Compound & System & Theory & Remark & Result \\
\hline
an adlayer of CN on Rh(100) & 1.16 nm² cell & optB88-vdW//rev-vdW-DF2 & - & average formation energy ΔE$_{form}$ per adsorbed species at 0.9 adsorbates/nm², with gaseous CH$_4$, NH$_3$ and H$_2$ as references 1.44 eV; average formation energy ΔE$_{form}$ per adsorbed species at 3.4 adsorbates/nm², with gaseous CH$_4$, NH$_3$ and H$_2$ as references 1.50 eV; average formation energy ΔE$_{form}$ per adsorbed species at 5.2 adsorbates/nm², with gaseous CH$_4$, NH$_3$ and H$_2$ as references 1.60 eV; average formation energy ΔE$_{form}$ per adsorbed species at 6.9 adsorbates/nm², with gaseous CH$_4$, NH$_3$ and H$_2$ as references 1.72 eV; average formation energy ΔE$_{form}$ per adsorbed species at 8.6 adsorbates/nm², with gaseous CH$_4$, NH$_3$ and H$_2$ as references 2.14 eV; average formation energy ΔE$_{form}$ per adsorbed species at 10.3 adsorbates/nm², with gaseous CH$_4$, NH$_3$ and H$_2$ as references 2.42 eV \\
cyclopentadienyl adsorbates on iridium (100) & periodic surface cell of 1.19 square nanometres & optB88-vdW//rev-vdW-DF2 & not checked against measurements & adsorbate formation energy averaged over the layer, 0.8 nm⁻², with chemical potentials set by CH$_4$(g) and H$_2$(g) 3.01 eV; adsorbate formation energy averaged over the layer, 1.7 nm⁻², with chemical potentials set by CH$_4$(g) and H$_2$(g) 3.06 eV; adsorbate formation energy averaged over the layer, 2.5 nm⁻², with chemical potentials set by CH$_4$(g) and H$_2$(g) 3.19 eV; adsorbate formation energy averaged over the layer, 3.4 nm⁻², with chemical potentials set by CH$_4$(g) and H$_2$(g) 3.26 eV \\